optB88-vdW//rev-vdW-DF2 predicts that SiH2Cl2* dissociation into SiHCl2* and H* on the Si-terminated C49-TiSi2(021) surface (a < c < b) (remark: the same calculation in rev-vdW-DF2 missed its lab check; no saddle was found on the path) has an energy of the proposed path's top above the adsorbed reactant of 0.09 eV and an energy of the proposed path's top relative to the gas-phase reactant of -0.32 eV. rev-vdW-DF2 predicts that Al(CH3CH(CH2)CH3) on the Al/Ni-terminated NiAl(110) surface has a net Bader charge on the adsorbate of 0.83 e, a work function change on adsorption (one adsorbate per 0.94 nm²) of -0.51 eV and a highest harmonic wavenumber of the adsorbate of 3001 cm-1. ωB97X-D3(BJ) predicts that gaseous SnF2(NH2)2⁺ (doublet, cation of: diamidodifluorotin) has a N-Sn-N angle of 107 degrees. HSE06 ΔSCF on r²SCAN+rVV10 geometries predicts that a surface O atom (bonded to 2 H and Hf; donating an H bond to O; 1.1 Å below the adsorbate-free surface's top heavy atom) beside reacted MoOCl4 (split into Cl3MoO (on O) and Cl (on Hf)) on amorphous HfO2 bearing 6.7 OH groups per square nanometer (surface coverage 0.84 nm⁻²) (remark: its lab check passed, but had no case like this; one small patch, and a learned potential made the glass; other products may be lower) has a core-level O 1s binding energy (from the vacuum level of the adsorbate-free surface, calibrated to one measured line) of 538.44 eV and a core-level O 1s binding-energy shift (relative to the substrate's own line) of 4.09 eV. HISS + one-dimensional multiphonon theory with HSE06 coupling predicts that a Zn antisite on the Ga site (ZnGa) in IGZO in P2/m, monoclinic (ordered cation arrangement, net magnetization 1 μB (q = 0), 0 μB (q = -1)) (remark: from an extrapolated curve; other routes probably dominate; such values missed their lab check badly, and real capture can be far faster) has a direct multiphonon capture cross-section at 300 K (hole capture at charge -1) of 2.3e-15 cm². scalar-relativistic MP2 gives the isolated neutral Si–Rh diatomic system (ΔE = E_pair − ΣE_atom, lowest electronic state identified) (remark: not checked against measurements) an interaction energy (1.1 Å apart) of 56.45 eV, an interaction energy (1.2 Å apart) of 32.53 eV, an interaction energy (1.3 Å apart) of 17.74 eV, an interaction energy (1.4 Å apart) of 8.444 eV, an interaction energy (1.5 Å apart) of 2.558 eV and an interaction energy (1.6 Å apart) of -1.103 eV. transition-state theory on optB88-vdW//r²SCAN+rVV10 predicts that tetrakis(dimethylamido)molybdenum adsorbed on amorphous SiO2 surface bearing 4.1 OH groups per nm² (in-plane cell area 1.45 nm²) (remark: not checked against measurements; one patch of a glass that a learned potential made; the slab has a lower form) has a Arrhenius activation energy of molecular desorption (250 °C) of 1.50 eV, a log10 of the rate constant of molecular desorption in s⁻¹ (150 °C) of 1.8, a log10 of the rate constant of molecular desorption in s⁻¹ (250 °C) of 5.2, a log10 of the rate constant of molecular desorption in s⁻¹ (350 °C) of 7.5 and a log10 of the rate constant of molecular desorption in s⁻¹ (450 °C) of 9.2. optB88-vdW//r²SCAN+rVV10 predicts that the reaction N-H* + PCl3 → N-PCl2* + HCl on a-Si3N4 surface bearing 4.3 NH2 groups and 4.3 NH groups per nm² (in-plane cell area 1.16 nm²) (remark: not checked against measurements; its edge-sharing tetrahedra may be unusually reactive; one patch of a glass that a learned potential made; the slab has a lower form) has a reaction energy (from the separated reactants to the separated products) of -0.76 eV. CCSD(T)//ωB97X-D3(BJ) gives the gas-phase dissociative ionization e⁻ + GaMe(SH) → Ga(SH) + CH3⁺ + 2 e⁻ (remark: not checked against measurements) a thermochemical threshold energy at 0 K of 10.92 eV. PBEsol ΔSCF on r²SCAN+rVV10 geometries predicts that a surface Co atom (bonded to 7 Si, and to Br of the adsorbate; 0.5 Å below the adsorbate-free surface's top heavy atom) beside adsorbed atomic Br on bare CoSi2(111) slab whose topmost trilayer is Si–Co–Si (surface coverage 0.91 nm⁻²) (remark: its lab check passed, but had no case like this) has a core-level Co 2p3/2 binding-energy shift (relative to the substrate's own line) of -0.30 eV. transition-state theory on ωB97M-V//r²SCAN+rVV10 predicts that methoxo(methyl)bis(methylcyclopentadienyl)hafnium adsorbed on amorphous TiO2 surface bearing 4.1 OH groups per nm² (10 Pa gas pressure, 1.46 nm² cell) (remark: not checked against measurements; one patch of a glass that a learned potential made) has a log10 of the equilibrium fractional coverage by the intact molecule, ignoring reactions (250 °C) of -2.4. r²SCAN + T-matrix and Boltzmann transport gives Sb on the Ga site (SbGa) in gallium(III) phosphide (N_defect = 1e20 cm^-3, charge state +2, free-carrier scattering omitted) (remark: this method missed its lab check on dopants that give free carriers; the defect's scattering is probably a little low) a lattice thermal conductivity at 300 K (with only the defect's force-constant change) of 82.0 W/(m K). DFT-PBEsol predicts that Ti-site co-substituted SrTiO3 perovskite (1 Al + 1 Ta, 8-f.u. cell) (most stable configuration found, fully relaxed, Pm symmetry, pseudocubic a ≤ b ≤ c, clamped single-domain values at 0 K) (remark: the same calculation in r2SCAN+rVV10 missed its lab check; the cell is polar, so this may be a frozen ferroelectric's response; omits the quantum motion that keeps real SrTiO3 non-polar) has a permittivity between fields of ±1 MV/cm (along c) of 157, a polarization induced by 1 MV/cm (along c) of 13.83 μC/cm² and an energy density stored at 1 MV/cm (along c) of 4.67 J/cm³. r²SCAN on r²SCAN+rVV10 geometries predicts that the reaction P=O + NH3 → P(NH2)-OH of one molecule with one P=O bond in borophosphosilicate glass with three B and two P to 14 Si (modelled as Si28B6P4O75) (at one 1.45 Å bond picked for a low transition state, with the attacked P bonded to O at 1.45, O at 1.56, O at 1.57 and O at 1.58 Å, and the double bond's O to P at 1.45 Å, the 2nd of 2 such) (remark: barely checked against measurements; the glass is a bond-switching model; probably about 0.2 eV too low, to judge by coupled cluster on molecules) has a transition-state energy (relative to the free gas and the empty glass) of 1.17 eV and an activation barrier (from the molecule's lowest state beside the bond) of 1.41 eV. r²SCAN+rVV10 with spin–orbit coupling predicts that an adatom of Ni on free-standing monolayer 1T-HfSe2 (remark: the same atoms are lower as another defect; such values missed their lab check) has a transition level above valence band (+1/0) of -0.10 eV, a transition level below conduction band (+1/0) of 0.88 eV and a transition level relative to the vacuum level (+1/0) of -5.81 eV. DD-PBE0 on r²SCAN geometries predicts that an extra Ga atom in organosilicate glass (SiCOH) with CH2 as a quarter of its bridges (charge +3, Fermi level at mid-gap, mean over cells' lowest sites) (remark: not checked against measurements; the glass is a bond-switching model) has a solution energy (against a free Ga atom) of 4.02 eV.